DFT results

Calculations on orthorhombic CaYNi2In4 [Amm2, #38] with r²SCAN yield a unscreened plasma energy of free electrons of 3.98 eV, a least unscreened plasma energy over polarisations of 3.72 eV, a lowest plasmon of 12.32 eV, a plasmonic quality −ε1/ε2 at 633 nm of 0.02, a sunlight absorbed by an opaque piece of 43 % and a daylight through a 10 nm film of 25 %. Calculations on tetragonal Sc2MgIn9 [P4/mmm, #123] with r²SCAN yield a unscreened plasma energy of free electrons of 5.80 eV, a least unscreened plasma energy over polarisations of 5.71 eV, a lowest plasmon of 11.94 eV, a plasmonic quality −ε1/ε2 at 633 nm of 0.94, a sunlight absorbed by an opaque piece of 24 % and a daylight through a 10 nm film of 17 %. With r²SCAN+rVV10, we obtain for rhombohedral Ti3NbSe8 [R-3m, #166] a unscreened plasma energy of free electrons of 2.78 eV, a least unscreened plasma energy over polarisations of 1.08 eV, a lowest plasmon of 19.72 eV, a sunlight absorbed by an opaque piece of 60 %, a daylight through a 10 nm film of 62 % and a width of hyperbolic range of 0.12 eV. With r²SCAN, we obtain for orthorhombic ZrPd3Au2 [Cmmm, #65] a unscreened plasma energy of free electrons of 4.27 eV, a least unscreened plasma energy over polarisations of 2.93 eV, a lowest plasmon of 20.79 eV, a sunlight absorbed by an opaque piece of 44 %, a daylight through a 10 nm film of 19 % and a width of hyperbolic range of 0.00 eV. With r²SCAN, we obtain for tetragonal Sr2PdAg3Ga4 [P-4m2, #115] a unscreened plasma energy of free electrons of 5.39 eV, a least unscreened plasma energy over polarisations of 3.68 eV, a lowest plasmon of 11.67 eV, a plasmonic quality −ε1/ε2 at 633 nm of 1.4, a sunlight absorbed by an opaque piece of 26 % and a daylight through a 10 nm film of 38 %. With r²SCAN, we obtain for orthorhombic Ca3GaAlSi2 [Imm2, #44] a unscreened plasma energy of free electrons of 2.66 eV, a least unscreened plasma energy over polarisations of 1.09 eV, a lowest plasmon of 0.75 eV, an interband onset of 0.70 eV, a width of clear window above plasmon of 0.00 eV and a sunlight absorbed by an opaque piece of 58 %. Calculations on ZrReSi [P-62m] with r²SCAN yield a unscreened plasma energy of free electrons of 2.27 eV, a least unscreened plasma energy over polarisations of 1.75 eV, a lowest plasmon of 20.90 eV, a sunlight absorbed by an opaque piece of 50 %, a daylight through a 10 nm film of 15 % and a width of hyperbolic range of 0.00 eV. Calculations on Ag2AsTeS4 [P1] with r²SCAN+rVV10 yield a unscreened plasma energy of free electrons of 2.17 eV, a least unscreened plasma energy over polarisations of 0.60 eV, a lowest plasmon of 17.33 eV, an interband onset of 0.53 eV, a sunlight absorbed by an opaque piece of 73 % and a daylight through a 10 nm film of 61 %. With r²SCAN, we obtain for Sc2CuAl [Amm2] a unscreened plasma energy of free electrons of 3.57 eV, a least unscreened plasma energy over polarisations of 2.69 eV, a lowest plasmon of 13.62 eV, a plasmonic quality −ε1/ε2 at 633 nm of 0.44, a sunlight absorbed by an opaque piece of 41 % and a daylight through a 10 nm film of 40 %. With r²SCAN+rVV10, we obtain for PdRhTe6 [R-3] a unscreened plasma energy of free electrons of 3.98 eV, a least unscreened plasma energy over polarisations of 3.53 eV, a lowest plasmon of 17.72 eV, a plasmonic quality −ε1/ε2 at 633 nm of 0.38, a sunlight absorbed by an opaque piece of 33 % and a daylight through a 10 nm film of 17 %. Calculations on tetragonal LaScTiIr2 [I-4m2, #119] with r²SCAN yield a unscreened plasma energy of free electrons of 2.49 eV, a least unscreened plasma energy over polarisations of 2.39 eV, a lowest plasmon of 11.70 eV, a sunlight absorbed by an opaque piece of 45 %, a daylight through a 10 nm film of 24 % and a width of hyperbolic range of 0.00 eV. Calculations on monoclinic Pd5Ag5Au2 [C2/m, #12] with r²SCAN yield a unscreened plasma energy of free electrons of 5.38 eV, a least unscreened plasma energy over polarisations of 5.02 eV, a plasmonic quality −ε1/ε2 at 633 nm of 0.40, a sunlight absorbed by an opaque piece of 36 %, a daylight through a 10 nm film of 29 % and a width of hyperbolic range of 0.00 eV. Calculations on tetragonal SrRhIrP2 [I-4m2, #119] with r²SCAN yield a unscreened plasma energy of free electrons of 4.41 eV, a lowest plasmon of 17.83 eV, a sunlight absorbed by an opaque piece of 52 %, a daylight through a 10 nm film of 42 %, a width of hyperbolic range of 0.00 eV and a mean interband ε2 from 800 to 2500 nm of 15. With r²SCAN, we obtain for Zr2NiC [Cmcm] a unscreened plasma energy of free electrons of 4.00 eV, a least unscreened plasma energy over polarisations of 2.34 eV, a lowest plasmon of 16.88 eV, a sunlight absorbed by an opaque piece of 48 %, a daylight through a 10 nm film of 22 % and a width of hyperbolic range of 0.00 eV. With r²SCAN, we obtain for Ba2Pt6GeAs [R-3m] a unscreened plasma energy of free electrons of 3.41 eV, a least unscreened plasma energy over polarisations of 2.17 eV, a lowest plasmon of 11.64 eV, a sunlight absorbed by an opaque piece of 47 %, a daylight through a 10 nm film of 29 % and a width of hyperbolic range of 0.00 eV. With r²SCAN+rVV10, we obtain for rhombohedral Ba4N2F [R-3m, #166] a unscreened plasma energy of free electrons of 1.72 eV, a least unscreened plasma energy over polarisations of 0.64 eV, a lowest plasmon of 0.94 eV, a width of clear window above plasmon of 0.72 eV, a sunlight absorbed by an opaque piece of 77 % and a daylight through a 10 nm film of 61 %.